Compound	Space group	Case	Method	Remark	Result
wurtzite GaN	-	(B_Ga–Beᵢ) defect complex, charge 0, C1 but nearly Cs symmetry, local vibrational mode: the 10th highest of 13, in a phonon gap	r²SCAN	its lab check passed, but had no case like this	¹¹B→¹⁰B isotope shift of the harmonic frequency for the defect's B atom 3.0 1/cm
hexagonal La₂O₃	P-3m1	(Al_La–Sr_La) defect complex, charge -1, C1 but nearly Cs symmetry, local vibrational mode: the 2nd highest of 4, mostly of atoms other than the defect's Al	r²SCAN	its lab check passed, but had no case like this	harmonic isotopic shift on replacing ¹⁶O with ¹⁸O at a site 1.80 Å from the defect's Al -15.8 1/cm
zinc-blende AlAs	F-43m	C on As's site next to Si on Al's site, charge 0, C3v symmetry, local vibrational mode: the 5th highest of 5 found about its light atoms, in a phonon gap	r²SCAN	its lab check passed, but had no case like this; further local modes may be missing	²⁸Si→³⁰Si isotope shift of the harmonic frequency for the defect's Si atom -2.0 1/cm; harmonic isotope shift ν(¹³C) − ν(¹²C) for substitution of the defect C atom -0.9 1/cm
HfO₂	Pca2₁	(La_Hf–Hᵢ) defect complex, charge 0, C1 symmetry, local vibrational mode: the 2nd highest of 2, a bend or wag of H across its bond to O	r²SCAN	-	harmonic isotopic shift on replacing ¹⁶O with ¹⁸O at a site 0.97 Å from the defect's H -2.2 1/cm
C	Fd-3m	(Sn_C–Cᵢ) defect complex, charge +1, Cs symmetry, local vibrational mode: the 4th highest of 4 found about its light atoms, mostly of atoms other than the defect's C	r²SCAN	the defect has a further local mode, which wasn't calculated	harmonic isotope shift ν(¹³C) − ν(¹²C) for substitution of the defect C atom -1.4 1/cm
4H-SiC	P63mc	Mg on Si's site, 4H polytype, charge 0, C3v symmetry, local vibrational mode: the 3rd highest of 3, mostly of atoms other than the defect's Mg, degenerate, in a phonon gap	r²SCAN	its lab check passed, but had no case like this	harmonic wavenumber shift Δν̃ of the ²⁶Mg-labelled defect relative to the ²⁴Mg defect -0.7 1/cm
β-Ga₂O₃	C2/m	(C_O–Si_Ga) defect complex, charge -1, at a 4-fold site of O and a 4-fold site of Ga, Cs symmetry, local vibrational mode: the highest of 2, shared by the defect's C and Si	r²SCAN	its lab check passed, but had no case like this	²⁸Si→³⁰Si isotope shift of the harmonic frequency for the defect's Si atom -5.3 1/cm; harmonic isotope shift ν(¹³C) − ν(¹²C) for substitution of the defect C atom -31.1 1/cm
zincblende ZnSe	F-43m	(V_Se–Hᵢ) defect complex, charge -1, C2v symmetry, local vibrational mode: the highest of 3, an asymmetric Zn-H-Zn stretch	r²SCAN	the cell may be too small; rough, as the stretch pulls hard on its neighbours	change in harmonic wavenumber upon deuteration at the defect's H site -406.4 1/cm; ν(H)/ν(D) (harmonic, H → D at the defect) 1.410